First-principles data

We ran B3LYP-D4/C-PCM with no outer waters on aqueous [Ca(HPO4)(H2O)7] (dodecahedral, singlet, ligand bound by 1 phosphoryl O, protonated at phosphoryl O; ligand, in any protonation state: phosphate) and found that its bond length from Ca to the ligand's phosphoryl O is 2.406 Å, its d_min(Ca–OH2) is 2.429 Å and its max. calcium–water bond length r(Ca–O_w) is 2.602 Å.